Calculated properties

* GaScRb2Br6 (space group R-3): r2SCAN+rVV10 nearest neighbours (Sc–Br) 2.65 Å, nearest neighbours (Ga–Br) 2.99 Å, nearest neighbours (Rb–Br) 3.44 Å
* β-zinc phosphate: r2SCAN meta-GGA nearest neighbours (P–O) 1.53 Å, nearest neighbours (Zn–O) 1.88 Å
* LiTiV2O6 (space group P1): r2SCAN+U nearest neighbours (V–O) 1.77 Å, nearest neighbours (Ti–O) 1.87 Å, nearest neighbours (Li–O) 2.01 Å
* Hf2Mn (space group Fd-3m): r2SCAN meta-GGA nearest neighbours (Hf–Mn) 2.67 Å